Simulation summary

According to DLPNO-CCSD(T)/CBS//B3LYP-D4 plus ωB97M-V/SMD solvation, Si–C bond cleavage in the low-k organosilicate cluster model Si(OH)F2–CH3 by two HF molecules in aqueous solution (associative mechanism, 3 additional explicit waters, preformed etchant complex at 1 mol/L) (remark: this method missed its lab check; the change with temperature is unreliable; B3LYP-D4 and ωB97M-V disagree, so the saddle may be misplaced) has a log10 of the per-bond transition state theory rate in s⁻¹ at 80 °C with 1 M preformed etchant complex of -10.6.

At the r²SCAN+rVV10 level, the reaction O-BCl2* + N2H4 → O-BCl(NHNH2)* + HCl (co-reactant's ligand exchange; following O-H* + BCl3 → O-BCl2* + HCl; the grafted B is bonded to one O of the surface) on α-cristobalite SiO2(101) slab with 4.9 single Si–OH groups per square nanometer of surface (computational cell spanning 1.63 nm^2) (remark: the saddle covers only part of the step; charges from the smooth valence density) shows a Bader atomic charge on the reacting B centre at the saddle point of 2.23 e, a Bader atomic charge on the reacting Cl centre at the saddle point of -0.73 e, a Bader atomic charge on the reacting N centre at the saddle point of -1.15 e and a Bader atomic charge on the reacting H centre at the saddle point of 0.56 e.

At the r²SCAN+rVV10//rev-vdW-DF2 level, H atom adsorbed on Ru(10-15) at a CH3 precoverage of 7.4 nm⁻² (periodic surface cell of 1.35 square nanometres) (remark: the same calculation in rev-vdW-DF2 missed its lab check on clean surfaces) shows a formation energy referenced to gas-phase H2 of -0.52 eV and a ΔΔE_ads vs. clean surface (positive = weaker binding) of 0.24 eV.

According to DD-RSH-CAM, interstitial Au (Au_i) in ordered Mg0.25Zn0.75Se in P-43m (ordered phase of the alloy) (remark: a lower state may be missing; spin-orbit coupling matters here, and is left out; less sure for a partly filled d or f shell; a charge may not be stable; this method missed its lab check) has a (+/0) level relative to the valence band maximum of 2.90 eV, a (+/0) level's depth below the conduction band minimum of 0.47 eV, a (0/-) level relative to the valence band maximum of 2.96 eV and a (0/-) level's depth below the conduction band minimum of 0.41 eV.

At the rev-vdW-DF2 level, Mg in place of one Ni atom in the top plane of the ferromagnetic Ni(111) surface shows a vertical offset of Mg above the highest atoms of the clean substrate of 0.65 Å, a Δr(Mg) relative to the lattice site of 0.65 Å, a shortest Mg–Ni distance of 2.59 Å, a Bader charge on Mg of 1.40 e, a shift in the total slab moment of -1.6 μ_B and a largest atomic displacement in the host lattice of 0.04 Å.

According to r²SCAN+rVV10, a surface S atom (bonded to Zn, and to Si of the adsorbate; 1.8 Å above the adsorbate-free surface's top heavy atom) beside reacted SiCl4 (split into Cl3Si (on S and Zn) and Cl (on Zn)) on bare zinc-blende ZnS(110) (adsorption density 0.82 nm⁻²) (remark: other products may be lower) has a d_S-Zn of 2.27 Å and a surface–adsorbate S–Si bond length of 2.03 Å.

According to PBEsol ΔSCF on r²SCAN+rVV10 geometries, a Ga atom (in CH3Ga; bonded to C, and to 2 N and Ga of the surface) of reacted GaMe3 (split into CH3Ga (on Ga and N) and 2 × CH3 (on Ga)) on bare GaN(10-10) (coverage 1.01 per nm²) (remark: its lab check passed, but had no case like this; other products may be lower) has a XPS chemical shift of Ga 2p3/2 from the substrate component of 1.47 eV.

At the PBE0-D3(BJ)/SMD//B3LYP-D4 with 12 explicit outer waters level, the aqueous equilibrium [Cd(C6H5O7)(H2O)5]⁻ ⇌ [Cd(C6H5O7)(OH)(H2O)2]²⁻ + 2 H2O + H⁺ (ligand, in any protonation state: citrate) (remark: the same calculation in ωB97M-V/SMD missed its lab check; the method's mean absolute error on like measurements is 2.2 log units) shows an acid dissociation constant (pKa) at 25 °C of 7.7.

At the r2SCAN meta-GGA level, an O atom (neighbours Ga at 1.88 Å (which has 4 O), Ga at 1.96 Å (6 O), Ga at 2.12 Å (4 O), In at 2.24 Å (6 O); 2.52 Å from the defect) at an O vacancy holding two H (charge 0; as two H on metals; the missing O was bonded to 3 Ga; nearest metals Ga at 1.9 Å, Ga at 2.3 Å, Ga at 2.4 Å, Ga at 2.9 Å and Ga at 3.0 Å) in amorphous InGaO_x (In/Ga = 1/2) (remark: not checked against measurements; a learned potential made the glass; with the core hole its sign may differ) shows an initial-state chemical shift of the O 1s binding energy from its mean in the defect-free film of 0.12 eV and an initial-state O 1s core-level shift (CLS) from the same atom's binding energy in the pristine structure of -0.61 eV.

According to BEEF-vdW on rev-vdW-DF2 geometries, an ordered monolayer of the phosphonic acid C11H25O4P (R-PO(OH)2 → RPO3H* + ½ H2, R = 11-hydroxyundecyl) on bare Ir(111) (3.93 molecules per nm², 1 per cell) (remark: this kind of calculation missed its lab check; such changes were mostly too negative) has a work function difference (coated minus uncoated) of -1.75 eV.

At the PBEsol ΔSCF on r²SCAN+rVV10 geometries level, a surface Hf atom (bonded to 4 O, and to N of the adsorbate; 0.8 Å below the adsorbate-free surface's top heavy atom) beside reacted SiMe3(NHSiMe3) (split into C3H10NSi (on Hf) and C3H9Si (on O)) on bare, unpassivated (001) surface of the monoclinic polymorph of HfO2 (adsorption density 0.95 nm⁻²) (remark: its lab check passed, but had no case like this; the surface is metastable, as it has a lower form; its calibration, in a metal, may not carry over; other products may be lower; less sure for a transition metal in a compound) shows a Hf 4f7/2 binding energy (referenced to the vacuum level of the adsorbate-free surface, calibrated to one measured line) of 21.74 eV.

At the HSE06-D3//r²SCAN+rVV10 level, W(CO)6 adsorbed on hydroxylated β-Ga2O3(010) with 5.8 terminal OH and 5.8 bridging OH per nm² (undissociated, 0.73 molecules/nm²) (remark: not checked against measurements) shows an E_slab+ads − E_slab − E_ads,free of -0.76 eV.

According to r²SCAN+rVV10, a (010)-cut slab of θ-Al2O3 (C2/m) with 10 cationic layers and vacuum on both sides (planes indexed using lattice constants 11.8, 2.9, 5.6 Å, after adsorption of 6 H2O on each face of the 64 Å² cell) (remark: not checked against measurements) has a cation interlayer relaxation Δd_1,2 vs. bulk (counted from the surface inward, top and bottom averaged) of 1.4 %, a cation interlayer relaxation Δd_2,3 vs. bulk (counted from the surface inward, top and bottom averaged) of -0.8 %, a cation interlayer relaxation Δd_3,4 vs. bulk (counted from the surface inward, top and bottom averaged) of 0.7 %, a cation interlayer relaxation Δd_4,5 vs. bulk (counted from the surface inward, top and bottom averaged) of -0.6 % and a cation interlayer relaxation Δd_5,6 vs. bulk (counted from the surface inward, top and bottom averaged) of 0.5 %.

According to GGA-PBEsol, titanium at the coincidence-lattice interface between Ir(111) and the N-terminated (000-1) face of wurtzite-structure AlN (1 solute per 0.77 nm², 4:3 surface unit cell match, twist angle 30°, AlN strain 1% and 1%) (remark: the same calculation in r2SCAN missed its lab check; an idealized interface, with no sites tried inside the AlN; the fracture surfaces are metastable) has a ΔW_sep per solute atom (Rice-Wang), solute on the Ir fracture surface, negative for embrittlement of -1.45 eV.

At the r2SCAN meta-GGA level, O_i near the a-Al2O3/a-In3GaZn2O8 interface (3.6 Å into the amorphous Al2O3 from interface 1, bonded to 1 Al + 1 In + 1 O at charge +1, bonded to 3 Al at charge -2) (remark: one site in one model; one charge is only metastable; the glass itself may hold the carrier; its depth differs with its charge; the same calculation in HSE06 missed its lab check) shows a defect level (+1/0) above EV of a-In3GaZn2O8 of -0.05 eV.

According to PBEsol on r²SCAN geometries, an extra In atom in amorphous Ru70Ta30 (relaxed from the largest voids, mean over sites) (remark: not checked against measurements; a learned potential made the glass; other atoms move most in some hops) has a saddle-point energy of the lowest-barrier hop relative to bulk In of 2.39 eV.